Computed values

According to DFT (PBEsol), ordered Sc<sub>0.5</sub>In<sub>0.5</sub>N [P3m1] (m/n superlattice, m = 3, n = 3) (remark: doubtful) has a c lattice constant of 15.29 angstrom.

As measured, GaAgS2 (I-42d) has a = 5.755, c = 10.28 Å (chalcopyrite, 298 K). According to DFT (PBEsol), chalcopyrite GaAgS<sub>2</sub> (remark: doubtful) has a c lattice constant of 10.57 angstrom.

According to DFT (PBE), intermetallic NiAuMgZn [P4/mmm] (m/n superlattice, m = 2, n = 2) (remark: doubtful) has a c lattice constant of 14.39 angstrom.